Calculated properties

rhombohedral Li2TeI6 (No. 148)
functional: HSE06+D3
average electron effective mass: 1.23 m_e

tetragonal HfPd2In (No. 123), neutral Hf antisite on the Pd site, pure-element reservoirs, 32-atom supercell
functional: SevenNet-0 (machine-learned potential)
formation enthalpy: 1.18 eV

In2Al2S3Se, 2D form
functional: PBEsol+D3
electron affinity (EA): 3.96 eV

monoclinic Cs2SnHg2Te4 (No. 12)
functional: r2SCAN+rVV10
mean atomic volume: 37.4 Å3/atom

cubic Rb2NaAsF6 (No. 225), neutral vacancy on the As sublattice, 40 atoms per supercell
functional: DFT-PBEsol
total magnetic moment per cell: 1 Bohr magnetons
largest local magnetic moment (spin contribution): 0.235 Bohr magnetons

Ag2Al2TeSe3 (Fmm2)
functional: PET-OMat-S+D3(BJ) (machine-learned potential)
modulus of rigidity (Hill average): 15.53 GPa
polycrystalline Young's modulus (Hill): 42.56 GPa
highest Gamma-point phonon wavenumber of the calculated cell: 383.6 1/cm
energy relative to the composition-weighted average of AgAlSe2 and AgAlTe2 in their P-4m2 forms: 6.693 meV per atom
polycrystalline Poisson's ratio ν (Hill average): 0.370
longitudinal sound speed in the polycrystalline material: 3.818 km s⁻¹

rhombohedral NiAg2Cu4 (No. 160)
functional: DFT-HSE06
density of electronic states g(E) within roughly 0.2 eV on either side of the Fermi level: 0.305 states/eV per atom

triclinic PtBr2I2 (No. 2), neutral vacancy on the Br sublattice (site 2 of 2), 30 atoms per supercell
functional: DFT (LDA)
total magnetic moment per cell: 1 Bohr magnetons
largest local magnetic moment (spin contribution): 0.340 Bohr magnetons

Ba7LaBi2Se4 (Pm), close pair
functional: DFT-r2SCAN
density of electronic states g(E) within roughly 0.4 eV on either side of the Fermi level: 0.675 states/eV per atom
pairwise interaction energy ΔE_int (positive = repulsive): -0.164 eV

ZnIn2SnO6 (R3), Ge substituting for Sn, 1 in 7
functional: DFT (LDA)
remark: doubtful: it includes the strain energy of another functional's geometry
substitutional energy: -0.33 eV

orthorhombic Au2Al (No. 62), (0 0 1) surface, d_slab = 17.7 Å
functional: MS-B86bl
remark: doubtful: it includes the strain energy of another functional's geometry
surface energy γ: 1.27 J m⁻²

AuGeP2 (I-42d), (110) surface, 5.9 Å film
functional: DFT-HSE06
remark: doubtful: it includes the strain energy of another functional's geometry
surface energy γ: 0.71 J m⁻²